First-principles data

According to r²SCAN+rVV10 with HSE06 band edges, the point defect Mg(Lu) in rhombohedral thallium lutetium telluride TlLuTe₂ (space group R3̄m) (remark: Its formation energy is below zero at every Fermi level, so either the crystal takes up this defect in bulk, or a competing phase that would limit it isn't listed) has an acceptor level (0/-1) above E_v of 0.01 eV and an acceptor level (0/-1) below E_c of 0.95 eV.

At the r²SCAN+rVV10 with HSE06 band edges level, the point defect Ba(Au) in rhombohedral potassium gold antimonide K₃Au₃Sb₂ (space group R3̄m) (at the allowed chemical potentials that minimize its formation energy) (remark: further charges may be stable) shows a formation energy at the VBM for charge state +1 of 1.44 eV, a formation energy at the VBM for charge state 0 of 2.82 eV and a formation energy at the VBM for charge state -1 of 4.79 eV.

At the r²SCAN+rVV10 level, orthorhombic cesium thulium cadmium telluride CsTmCdTe₃(021) (space group Cmcm) (top layer half a plane of Tm, then Te, from the bulk band edges) (remark: 4f levels left out) shows an electron affinity χ of 2.23 eV.

At the hybrid DFT (HSE06) level, orthorhombic Sr₆PtC₂N₇(110) (space group P2₁2₁2) (top layer Sr, then N, Sr, N and N, from the bulk band edges) shows an ionization potential (IP) of 2.51 eV.

According to r²SCAN+rVV10 with HSE06 band edges, Hg on Se's site in cinnabar-type HgSe (space group P3221) (in the growth that favours it most) has a formation energy (E_F = E_g/2) of 0.75 eV.

At the hybrid DFT (HSE06) level, tetragonal Ba₂SeO₅(100) (space group I4mm) (top layer 2 O, then Ba₂SeO, from the bulk band edges) shows an ionization potential (IP) of 6.82 eV.

At the r²SCAN+rVV10 level, the (101) surface of Ga4GeSb2Te (space group I-42m) (ending in half a plane of Te over Ga) shows a γ_surf of 0.77 J/m2.

According to r²SCAN with HSE06 band edges, the point defect Si(As) in rhombohedral Ba₃As₂O₈ (space group R3̄m) (remark: further charges may be stable) has a number of unpaired spins in charge state 0 of 1 and a number of unpaired spins in charge state -1 of 0.00.

According to r²SCAN+rVV10, monoclinic thallium sulfide Tl₄S₃(010) (space group P2₁/c) (top layer half a plane of Tl, then S) has an isotropic surface stress f (tensile positive) of 0.3 N/m.

According to DFT (r2SCAN), cubic yttrium aluminum oxide Y₆Al₂O(110) (space group Fm3̄m) (top layer 4 Y, then Y₂Al₂O) has an E_vac − E_F of 3.00 eV.

At the r²SCAN with HSE06 band edges level, the point defect v(Zn) in orthorhombic zinc vanadium oxide ZnV₂O₆ (space group Pbcn) (at the allowed chemical potentials that minimize its formation energy) (remark: further charges may be stable) shows a formation energy (E_F = E_g/2) of 2.19 eV.

According to r²SCAN with HSE06 band edges, the point defect V(O) in orthorhombic zinc gallium oxide ZnGa₂O₄ (space group Imma) (site multiplicity 8, Wyckoff letter h, frac. coords 0 0.01 0.24) (remark: further charges may be stable) has a number of unpaired spins in charge state +2 of 0.00, a number of unpaired spins in charge state +1 of 1 and a number of unpaired spins in charge state 0 of 0.00.

At the r²SCAN with HSE06 band edges level, the point defect N(O) in monoclinic lanthanum yttrium oxide LaY₇O₁₂ (space group C2/c) (8f site at (0.11, 0.13, 0.76)) shows a triple donor level (+3/+2) above E_v of 1.19 eV, a triple donor level (+3/+2) below E_c of 4.38 eV, an acceptor level (0/-1) above E_v of 2.42 eV and an acceptor level (0/-1) below E_c of 3.15 eV.

According to r²SCAN+rVV10 with HSE06 band edges, the point defect V(S) in orthorhombic rubidium potassium sulfide RbKS (space group Pnma) (remark: further charges may be stable) has a double donor level (+2/+1) above E_v of 1.12 eV, a double donor level (+2/+1) below E_c of 2.29 eV, a donor level (+1/0) above E_v of 2.60 eV and a donor level (+1/0) below E_c of 0.81 eV.

At the r²SCAN with HSE06 band edges level, the point defect W(As) in orthorhombic As₂O₅ (on the 4a site, fractional coordinates 0.12, 0.65, 0.9) (remark: further charges may be stable) shows a ZPL position for hole capture by a center of charge 0 of 2.84 eV, a reorganisation energy λ for hole capture by a centre of charge 0 of 0.78 eV, an avg. phonon energy (h⁺ capture at q = 0) of 94 meV, a lower limit of the Huang-Rhys parameter for hole capture at q = 0 of 8.3, a crossing-point barrier for nonradiative multiphonon hole capture by the center in charge state 0 of 1.36 eV and a PL peak position for radiative hole capture by the 0 charge state of 2.06 eV.

At the r²SCAN with HSE06 band edges level, the point defect Cl(O) in monoclinic LuYO₄ (space group Cm) (Wyckoff 2a, (x, y, z) = (0.59, 0, 0.78), μ_i fixed by the compound's decomposition products) shows a formation energy (E_F = E_g/2) of 3.68 eV.